gas-phase dissociative electron attachment e⁻ + Si(nBu)Cl3 → Si(nBu)Cl2 + Cl⁻ by PBE0-D3(BJ)//ωB97X-D3(BJ) (remark: not checked against measurements) => thermodynamic threshold (T = 0 K) 1.17 eV
appearance of I⁺ from gaseous BF2I under electron impact (co-products: BF2 + 2 e⁻) by ωB97M-V//ωB97X-D3(BJ) (remark: not checked against measurements) => thermodynamic threshold (T = 0 K) 13.85 eV
the gas-phase ion-pair formation e⁻ + SiHClBrI → SiClBrI⁺ + H⁻ + e⁻ by r2SCAN-D4//ωB97X-D3(BJ) (remark: not checked against measurements) => thermodynamic threshold (T = 0 K) 10.44 eV
gas-phase DI channel e⁻ + RuO(OH) → 2e⁻ + Ru(OH)⁺ + O by CCSD(T)//ωB97X-D3(BJ) (remark: not checked against measurements; a large triples correction; a ground state's spin is unsure) => thermodynamic threshold (T = 0 K) 13.14 eV
gas-phase dissociative ionization e⁻ + AsPhCl2 → AsCl2⁺ + Ph + 2 e⁻ by r2SCAN-D4//ωB97X-D3(BJ) (remark: not checked against measurements) => thermodynamic threshold (T = 0 K) 11.51 eV
gas-phase dissociative ionization e⁻ + CoCp(CO)(N2) → CoCp(N2) + CO⁺ + 2 e⁻ by r2SCAN-D4//ωB97X-D3(BJ) (remark: not checked against measurements; a ground state's spin is unsure) => thermodynamic threshold (T = 0 K) 15.61 eV
gas-phase dissociative ionization e⁻ + SiBr(NMe2)3 → SiBr(NMe2)2⁺ + NMe2 + 2 e⁻ by B2GP-PLYP-D3(BJ)//ωB97X-D3(BJ) (remark: not checked against measurements) => thermodynamic threshold (T = 0 K) 9.85 eV
ion-pair production in the gas phase (e + Be(OH)2 → Be(OH)⁺ + OH⁻ + e) by r2SCAN-D4//ωB97X-D3(BJ) (remark: not checked against measurements) => thermodynamic threshold (T = 0 K) 12.38 eV